Simulation summary

PBEsol run on CoSi₂, (111)-cut slab, thickness of about 9 Å, with substitution of the outermost Si by Ta finished: density of states within about 0.2 eV of the Fermi level = 0.501 states/eV per atom
LDA run on tetragonal SrSnP(100) surface (P4/nmm), 4.3 Å thin film finished: density of states within about 0.2 eV of the Fermi level = 0.340 states/eV per atom
PBE run on tetragonal RhCo₂Pt₃(101) surface (P4/mmm), 10.6 Å thin film finished: density of states within about 0.2 eV of the Fermi level = 1.397 states/eV per atom, spin polarisation near the Fermi level = -30.16 %, largest spin moment on one atom = 2.057 μB
r2SCAN run on tetragonal RuCoPtNi(110) surface (P4mm), 3.7 Å thin film finished: density of states within about 0.2 eV of the Fermi level = 1.238 states/eV per atom, spin polarisation near the Fermi level = -13.31 %, largest spin moment on one atom = 2.101 μB
PBE run on NbMnGe (P-62m), (10-10) surface, 5.5 Å film finished: density of states within about 0.2 eV of the Fermi level = 0.860 states/eV per atom, spin polarisation near the Fermi level = -0.86 %, largest spin moment on one atom = 2.738 μB
PBE run on CdO (Fm-3m) finished: density of states within about 0.2 eV of the Fermi level = 0.038 states/eV per atom
r2SCAN run on orthorhombic FeCo₂Pt (Pmmm) finished: density of states within about 0.2 eV of the Fermi level = 0.810 states/eV per atom, mean Fermi velocity = 3.349 10⁵ m/s, spin polarisation near the Fermi level = -66.62 %, largest spin moment on one atom = 2.949 μB
PBE run on L12 AuCu3 (Pm-3m), (111) surface, 8.6 Å film finished: density of states within about 0.2 eV of the Fermi level = 0.301 states/eV per atom
PBE run on Ta (Im-3m), (110) surface, 13.9 Å film finished: density of states within about 0.2 eV of the Fermi level = 1.303 states/eV per atom
BLYP run on orthorhombic Ta₃Mo₂(010) surface (Fmmm), 9.2 Å thin film finished: density of states within about 0.2 eV of the Fermi level = 0.953 states/eV per atom
PBEsol run on cubic Ag (Fm3̄m) finished: density of states within about 0.2 eV of the Fermi level = 0.256 states/eV per atom, mean Fermi velocity = 14.38 10⁵ m/s
PBEsol run on rhombohedral Nb₂CN(112̄0) surface (R3̄m), 4.7 Å thin film finished: density of states within about 0.2 eV of the Fermi level = 0.583 states/eV per atom